Simulation summary

Crystal; Space group; Case; Method; Remark; Result
Hf-doped rutile TiO2 (1 Hf replacing Ti in 8 formula units); -; single-domain C2/m phase at 0 K, (001) thin film with -2% in-plane biaxial strain, axes as in undistorted rutile, a ≤ b, strain held fixed; LDA; "the same calculation in r2SCAN+rVV10 missed its lab check; undoped rutile TiO2 comes out much too soft"; "smallest eigenvalue of the static dielectric tensor 105; second-largest eigenvalue of the total (electronic + ionic) dielectric tensor 195; highest principal value of the static permittivity tensor 305"
Na2HgPb; Cmcm; crystal structure from r²SCAN, lattice constants ordered c < b < a; HSE06 + Boltzmann transport with a constant mean free path; not checked against measurements; "Δρ_⊥/ρ_0 (orbital, averaged over three axes, Bλ = 100 T·nm) 6.8 %; Δρ_⊥/ρ_0 (orbital, averaged over three axes, Bλ = 1000 T·nm) 170 %; longitudinal orbital magnetoresistance Δρ/ρ at Bℓ = 100 T nm, averaged over three axes 2.8 %; longitudinal orbital magnetoresistance Δρ/ρ at Bℓ = 1000 T nm, averaged over three axes 35 %"
nickel monovacancy on the mixed aluminum–nickel termination of CsCl-type NiAl(110); -; unreconstructed; PBEsol + transition-state theory with r2SCAN vibrations; the same calculation in r2SCAN missed its lab check on pure metals' adatoms; "lg D_defect (D in cm²/s, 300 °C, along [001]) -19.0; log10 of the surface mass-transport diffusivity δD (cm³/s) at 100 °C along [001], stoichiometric crystal -45.7; log10 of the surface mass-transport diffusivity δD (cm³/s) at 300 °C along [001], stoichiometric crystal -32.9; log10 of the surface mass-transport diffusivity δD (cm³/s) at 400 °C along [001], stoichiometric crystal -29.3"
unsupported (110) nanosheet comprising 8 cationic layers of orthorhombic Pca21-ZrO2; -; polar direction c, strained -3% along both in-plane directions, no surface passivation; r2SCAN+rVV10; "not checked against measurements; it may have no barrier to the lower form; only metastable"; "eff. coordination no., cation layer 7 from the higher-vacuum-level side 6.6; eff. coordination no., cation layer 8 from the higher-vacuum-level side 5.3"
Ge-H cleavage reaction between the HF2⁻ anion and SiGe in aqueous media (cluster model: Ge(SiH3)F2-H); -; with 3 extra explicit water molecules and 1 M etchant, via an associative route; r2SCAN-D4/SMD//B3LYP-D4; "this method missed its lab check; the change with temperature is unreliable; ωB97M-V's barriers for Ge and SiGe are far above those from measured etch rates"; log10 of the reaction rate per bond in 1/s from the Eyring equation at 80 °C with 1 M etchant 0.7
W(110) (clean surface); -; "bis(ethylbenzene)molybdenum adsorbed on a full inhibitor layer of acetic acid (bound by AcOH → C2H3O2* + ½ H2; 7.4 per nm²), less one molecule per cell,, 1.48 nm² periodic slab model"; r2SCAN+rVV10; -; "closest-contact distance r_min from adsorbate H to inhibitor H 2.22 Å; height of the precursor Mo atom above the topmost heavy atom of the undisturbed layer 4.3 Å; q_Bader of the adsorbed molecule 0.00 e"
gas-phase dissociative ionization e⁻ + ScCl3(NCMe) → ScCl3⁺ + MeCN + 2 e⁻; -; NCMe: acetonitrile; r2SCAN-D4//ωB97X-D3(BJ); not checked against measurements; thermochemical threshold at 0 K 12.04 eV
TiN; Fm-3m; free-standing 0.64 nm thick (100) film, 3 atomic layers, with 5.6 O atoms/nm² adsorbed in an ordered layer on the top face, 300 K, current along [001]; r2SCAN; "not checked against measurements; partly reconstructed from the ideal cut"; "ballistic Landauer conductance per width 5.93 G₀/nm; G_ballistic/A 0.724 ×10¹⁵ S/m²; ballistic conductance per unit area relative to bulk 0.643; σ/σ_bulk in the constant relaxation time approximation with τ = τ_bulk 0.502; G_bal/G_bal,clean along the same crystal direction 0.676"
surface reaction CH3C(C)CH2* + O* ⟶ CH3C(C)CH* + OH* on the Mo(110) slab; -; -; rev-vdW-DF2; not checked against measurements; energy change of the surface reaction, each species adsorbed on its own 0.60 eV
wurtzite beryllium oxide; -; substitutional B on the O site; r2SCAN with HSE06 band edges + a polaron self-interaction correction; "an unsure finite-size correction; may be too deep; a charge may not be stable; the host's gap may be too narrow"; "ε(2-/3-) − E_v 7.59 eV; E_c − ε(2-/3-) 1.98 eV"
gaseous HfCp2Br2⁺; -; doublet, cation of: dibromobis(cyclopentadienyl)hafnium; ωB97X-D3(BJ); -; vibrational zero-point energy 4.662 eV
amorphous In-Ga-Zn oxide (In:Ga:Zn = 1:2:1); -; "Ga atom (bonded to 4 O; to 5 O without the defect; 2.49 Å from the defect) at an O vacancy (charge 0; the missing O was bonded to 1 In, 2 Ga and 1 Zn; nearest metals In at 1.4 Å, Ga at 1.8 Å, Zn at 2.5 Å, Ga at 2.5 Å and Ga at 3.5 Å)"; r2SCAN; "not checked against measurements; a learned potential made the glass; with the core hole its sign may differ"; "initial-state contribution to the Ga 1s binding energy shift from the average over Ga atoms in the defect-free film 0.05 eV; initial-state Ga 1s core-level binding energy shift relative to the same atom in the defect-free structure 0.25 eV"
amorphous InGaZnO4 of low density (4.75 g/cm³); -; "O atom (bonded to 2 In and 1 Zn; 3.73 Å from the defect) at interstitial H (charge -1; as a hydroxyl; nearest metals Zn at 2.4 Å, In at 2.5 Å, Zn at 2.5 Å, Zn at 2.9 Å and Ga at 3.1 Å)"; r2SCAN; "not checked against measurements; a learned potential made the glass; metals trap two of the electrons, and in HSE06 such forms are almost never as stable as charge +1; without the cell's charged background, about 0.2 eV higher per unit of positive charge; with the core hole its sign may differ"; "initial-state contribution to the O 1s binding energy shift from the average over O atoms in the defect-free film -0.31 eV; initial-state O 1s core-level binding energy shift relative to the same atom in the defect-free structure 0.02 eV"
intermediate in the aqueous oxidation of the Ge-Si bond of GeHF2-SiH3 (a cluster model of SiGe) by peracetic acid; -; "3 further explicit waters, etchant at 1 mol/L, multistep oxidation; at this point: with the bond whole"; ωB97M-V/SMD//B3LYP-D4; -; "bond order (Wiberg) of the Ge–Si linkage to the departing fragment 0.88; partial charge on the central Ge from IAO population analysis 1.05 e; IAO atomic charge on the departing Si atom 0.59 e"
amorphous Si3N4 with 4.3 NH2 and 4.3 NH per nm²; -; "surface N atom (bonded to H and 2 Si; donating an H bond to N; 1.7 Å below the adsorbate-free surface's top heavy atom) beside reacted CF3COOH (split into C2F3O2 (on Si) and H (on N)), coverage 0.86 per nm²"; r2SCAN on r2SCAN+rVV10 geometries; "one small patch, and a learned potential made the glass; the surface is metastable, as it has a lower form; other products may be lower"; "Q_Bader of N (ground state) -2.04 e; Bader charge of N with the core hole (hole charge included) -1.59 e"
α-quartz SiO2; P3221; B on Si's site next to interstitial Cu, charge +1, spin 1/2, about C1 symmetry, nucleus: Si with 4 O at 1.58 to 1.65 Å, 2.78 Å from the atom with the most spin; HSE06; -; net unpaired spin inside the atomic Voronoi polyhedron 0.001 electrons
GaP; F-43m; 90° Shockley partial, Burgers vector 1/6⟨112⟩, line along ⟨110⟩, glide plane (111), core structure: glide set, with the double-period reconstruction, dipole array with cores 19 Å apart; HSE06 on r2SCAN geometries; this method missed its lab check; "HOMO position above bulk E_v, both cores considered, bulk bandgap 2.23 eV 0.52 eV; lowest empty electronic level of the two cores, referenced to the bulk E_v (E_g,bulk = 2.23 eV) 1.72 eV"
reaction Mo(N(CH3)2)2(NH)* + H* → Mo(N(CH3)2)(NH)* + HN(CH3)2* on Mo/N-terminated β-Mo2N(001); -; -; rev-vdW-DF2; "the saddle is only one stage's, and another may be higher; DFT didn't follow the whole path"; "length of the breaking Mo-N bond in the transition state 2.81 Å; nitrogen-hydrogen distance in the activated complex (bond being formed) 1.05 Å; rigid-slab imaginary frequency at the first-order saddle point, given as a positive number 139 cm-1; net adsorbate charge at the transition state from Bader analysis -0.48 e; change in forward activation energy on including zero-point energy 0.13 eV"
gas-phase ligand exchange between NbBr5 and Al(CH3)3 to form Nb(CH3)Br4 and Al(CH3)2Br; -; -; PW6B95-D3(BJ)//ωB97X-D3(BJ); "not checked against measurements; one step's saddle wasn't found in DFT"; enthalpy of the singlet transition state for step 2 of 2 relative to the separated reactants at 298 K -63.8 kJ mol⁻¹
Ge-doped wurtzite Al0.67Sc0.33N with Ge on 18.8% of cation sites and charge-compensating vacancies on 6.25% of cation sites; -; fully relaxed Al20Sc16Ge9N48 supercell, one special quasi-random structure; r2SCAN+rVV10; -; "Al effective coordination number 3.9; mean bond distance of Al to its bonded neighbours 1.902 Å; Sc effective coordination number 4.1; mean bond distance of Sc to its bonded neighbours 2.089 Å; Ge effective coordination number 3.9; mean bond distance of Ge to its bonded neighbours 1.872 Å"
hydroxylated monoclinic HfO2(-111) surface (2.3 terminal OH/nm², 2.3 bridging OH/nm²); -; "Hf atom (in C6H16HfN2; bonded to 2 N, and to 3 O of the surface) of the adsorbed product of the step O-H* + O-Hf(NEtMe)3* → (O)2Hf(NEtMe)2* + HNEtMe (earlier: Hf(NEtMe)4 binds at O-H and loses NEtMe as HNEtMe), adsorbed at a surface density of 0.76 × 10¹⁴ per cm²"; PBEsol ΔSCF on r2SCAN+rVV10 geometries; "not checked against measurements; the product may have lower forms; less sure for a transition metal in a compound"; Hf 4f7/2 core-level shift with respect to Hf bound to 4 N in gas-phase TEMAH 0.40 eV
GaF3(01-12) at its sixfold site; -; reaction Ga(CH3)* + F* + CH4(g) → Ga(CH3)2* + HF(g) at a top Ga atom (originally bonded to 6 F), 2.01 nm² cell; ωB97M-V//r2SCAN+rVV10; "not checked against measurements; a state may be metastable"; ΔE_uptake of the ligand 1.82 eV
ZrO2:In (Pca2₁, 6.25% cation-site substitution, 1.56% of O sites vacant for charge balance); -; stress-free, single Zr30In2O63 special quasirandom structure, lowest-barrier path found without constraints for polarization reversal in 32 formula units; r2SCAN; not checked against measurements; activation barrier for ferroelectric switching 29.3 meV per formula unit
reaction Mn(CO)(g) + e⁻ → Mn(g) + CO⁺(g) + 2e⁻; -; -; ωB97M-V//ωB97X-D3(BJ); not checked against measurements; thermochemical threshold at 0 K 14.22 eV
Nb2Se; C2/m; r2SCAN-optimized geometry with lattice parameters b < c < a; LAK; -; ρ×λ figure of merit (constant mean free path, from the isotropic average of the conductivity tensor) 25.7 ×10⁻¹⁶ Ω m²
an isolated pair of neutral Rb and Hg atoms; -; lowest electronic state found, relative to the separate atoms; scalar-relativistic MP2; not checked against measurements; "pair potential V(r) at r = 1.8 Å 13.01 eV; pair potential V(r) at r = 2 Å 7.169 eV; pair potential V(r) at r = 2.2 Å 4.031 eV; pair potential V(r) at r = 2.4 Å 2.234 eV; pair potential V(r) at r = 2.6 Å 1.209 eV; pair potential V(r) at r = 2.8 Å 0.625 eV"
otherwise clean AlAs(110); -; "reaction PH3(g) + CH3* → PH2* + CH4(g) (exchange with a surface group; the molecule's H atom bonds to the surface group's C atom, and the rest of the molecule stays on the surface) at a surface Al atom, a neighbouring As bears H, 1.36 nm² cell"; r2SCAN+rVV10; -; "d(H–C) at the TS (bond formed) 1.40 Å; transition-state interatomic distance of the P–H bond broken in the reaction 1.79 Å; transition-state interatomic distance of the Al–C bond broken in the reaction 2.11 Å; lower bound on the imaginary vibrational wavenumber of the transition state 1144 cm-1"
gas-phase dissociative ionization e⁻ + Ti(CF3)(OMe)3 → Ti(OMe)3 + CF3⁺ + 2 e⁻; -; -; ωB97M-V//ωB97X-D3(BJ); not checked against measurements; thermochemical threshold at 0 K 11.49 eV
aqueous complexation of the [Ag(H2O)4]⁺ cation by the C6H4N3⁻ anion to produce [Ag(C6H4N3)(H2O)] + 3 H2O; -; ligand, in any protonation state: benzotriazole; r2SCAN-D4/SMD//B3LYP-D4 with 12 explicit outer waters; "the same calculation in ωB97M-V/SMD missed its lab check; the method's mean absolute error on like measurements is 1.9 log units"; log stability constant (log₁₀ K) at 25 °C 5.0
amorphous phase of Ta2O5; -; reaction Ta-O + HF → Ta-F + H-O of one molecule with one Ta-O bond, single 2.06 Å bond picked for low TS energy, attacked Ta 5-fold coordinated by O, leaving O 2-fold coordinated by Ta, bond angle at that O 139°; r2SCAN+rVV10; "a learned potential made the glass; other bonds change too"; ZPVE contribution to the reactant-complex energy (w.r.t. the infinitely separated molecule and glass) 0.07 eV
InGaZnO4 (R3m) with Sn on 11.1% of the Ga sites (1.4×10²¹ cm⁻³); -; crystal with Ga and Zn in separate layers, periodic array of neutral dopants, at the undoped r2SCAN lattice, no spin-orbit coupling; LAK on r2SCAN geometries; the same calculation in HSE06 missed its lab check; computed doped-minus-undoped band gap difference using the host-like band edges -0.128 eV
amorphous In-Ga-Zn oxide (In:Ga:Zn = 2:1:1); -; "O atom (bonded to 1 In, 1 Ga and 2 Zn; 3.95 Å from the defect) at interstitial H (charge +1; as a hydroxyl; nearest metals Zn at 2.6 Å, In at 2.6 Å, In at 2.6 Å, Zn at 3.0 Å and Ga at 3.0 Å)"; HSE06 on r2SCAN geometries; "such values missed their lab check; a learned potential made the glass"; ¹⁷O quadrupolar coupling constant C_Q -1.78 MHz